Calculated properties

## B₂MnNiP₂ (Pm, no. 6)
PBEsol results
electronic DOS in a window of about ±0.2 eV centered on the Fermi energy: 0.397 states/eV per atom
DOS spin polarization near EF: -7.54 %
largest on-site spin moment: 1.512 Bohr magnetons

## CuGaTe₂ (R3m, no. 160)
PBE results
electronic DOS in a window of about ±0.2 eV centered on the Fermi energy: 0.207 states/eV per atom
mean Fermi velocity ⟨vF⟩: 3.596 10⁵ m/s
E − E(I4̄2d): 52.73 meV/atom

## C₄Hf₃Nb₃ (P3m1, no. 156), pressure: 5 GPa
LDA results
electronic DOS in a window of about ±0.2 eV centered on the Fermi energy: 0.506 states/eV per atom

## InGaAsSb (P3m1), -2.4% biaxial strain in the (0001) plane
PBE+D3 results
electronic DOS in a window of about ±0.2 eV centered on the Fermi energy: 0.143 states/eV per atom